Crystal & Space group & Method & Result & experiment \\
\hline
TiHfCN & No. 123 & GGA-PBEsol & near-Fermi-level density of states (DOS, window half-width ≈ 0.2 eV) 0.283 states/eV per atom; average vF 6.882 10⁵ m/s; arithmetic mean of the Voigt and Reuss shear moduli 200.7 GPa; modulus of elasticity (Hill average) 483.3 GPa; elastic constant C11 551.8 GPa; elastic constant C12 183.8 GPa & - \\
zinc-blende aluminum phosphide & - & PBEsol on HSE06 bands + spin-orbit coupling & directionally averaged electron mobility at room temperature 523.0 cm²/Vs; average in-plane electron mobility at room temperature (strain plane) 523.0 cm²/Vs; out-of-plane electron mobility at room temperature under in-plane strain 523.0 cm²/Vs; μh (300 K, directional average) 96.25 cm²/Vs; μp (∥ strained plane, avg., 300 K) 96.25 cm²/Vs; μp normal to the strained plane at room temperature 96.25 cm²/Vs & electron mobility = 80 cm²/(V s) (zincblende, 300 K, high purity) \\